Calculated properties

DFT (r2SCAN) gives Mn2Au6Ga [P4_2/mnm] a net spin moment of 1.0 μB/atom. hybrid DFT (HSE06) gives TlMgPS4 [P2_1/m] a theoretical band-gap energy of 2.8 eV. DFT (r2SCAN) gives NbWIr2 [P4/mmm] (remark: metallic, and in good metals electrons carry most of the heat) a B/G of 2.06, a longitudinal sound velocity of 5.39 km/s, a transverse sound velocity of 2.93 km/s, a Debye sound velocity v_D of 3.27 km/s, a Debye temperature of 391 K and a minimum lattice thermal conductivity of 1.0 W/mK. r2SCAN+rVV10 predicts that La2YScSe6 [P2_1/c] has a formation enthalpy of -2.2 eV/atom. DFT (r2SCAN) gives HfTiZn [I4mm] a real part of the dielectric constant at a wavelength of 633 nm of 7.9 and an imaginary relative permittivity (2nk) at 633 nm of 29. DFT (r2SCAN) gives NbVCr [Imma] a bulk modulus under hydrostatic loading of 196 GPa. DFT (r2SCAN) predicts that Ti5Sn3Se [P6_3/mcm] has a perceptual lightness L* of 74, a CIE a* of 1, a color parameter b* of 1 and a CIELAB chroma C* of 1. r2SCAN+rVV10 predicts that BaCe2Se3 [P-3m1] has an intraband plasma frequency of 2.43 eV, a root-mean-square Fermi velocity of 3.23 ×10⁵ m/s, a ρλ of 28.9 ×10⁻¹⁶ Ω m², a minimum plasma frequency of 2.27 eV, a largest principal plasma frequency of 2.51 eV and a product of bulk resistivity and mean free path (ρ_0λ) along the optimal axis of 26.0 ×10⁻¹⁶ Ω m².